| compound | case | functional | remark | result |
|---|---|---|---|---|
| a-Si$_{0.8}$Al$_{0.2}$O$_{1.9}$ deposited on 1L-MoSe$_{2}$ | - | dielectric-dependent PBE0 | a learned potential made the glass; this method failed its lab check | computed insulator gap 8.977 eV |
| VPt3 on diamond(001) | - | r²SCAN | - | interface energy 4.15 J/m² |
| a-Hf$_{0.9}$La$_{0.1}$O$_{1.95}$ deposited on GaN | - | dielectric-dependent PBE0 | a learned potential made the glass | computed insulator gap 6.077 eV |
| MoIr on GaSb(110) | - | r²SCAN | - | interface energy 1.03 J/m² |
| tetragonal ZrH$_{2}$(101)/cubic LaAlO$_{3}$(110) | - | r2SCAN+rVV10 | this method failed a lab check: work of separation | work of separation 1.59 J/m² |
| tetragonal Mn$_{2}$Au(110)/CdI2-type PdTe$_{2}$(0001) | - | r2SCAN+rVV10 | - | work of separation 1.54 J/m²; shortest distance across 2.65 Å; contact potential -0.12 eV |
| hexagonal AlN(11-20)/body-centered cubic Ta(100) | - | r2SCAN+rVV10 | this method missed its lab check | electronic permittivity of the film along the normal 4.20 |
| tetragonal Ta$_{2}$B(101)/TiO$_{2}$(100) [P4$_{2}$/mnm] | - | r2SCAN+rVV10 | this method failed a lab check: work of separation | work of separation 2.43 J/m² |
| Bi(0001) bonded to diamond-type C(001) | - | r2SCAN+rVV10 | - | spacing 2.14 Å |
| Zn3W on amorphous Al2O3 | - | r²SCAN | a learned potential made the glass; this method failed a lab check: effective work function on HfO₂ | effective work function 3.911 eV |
| TiN(001) contact on In$_{0.5}$Ga$_{0.5}$As(001) with Al at the Ga or In site of the interface | 1.44×10¹⁴ per cm² | r²SCAN | an idealized interface; this method failed its lab check on Si and Ge | segregation energy (from the interior of In0.5Ga0.5As) -0.10 eV |
| Cu3Au-type HfIr$_{3}$(111)/hexagonal TaSi$_{2}$(0001) | - | r2SCAN+rVV10 | - | work of separation 5.41 J/m²; shortest distance across 2.43 Å; contact potential 0.70 eV |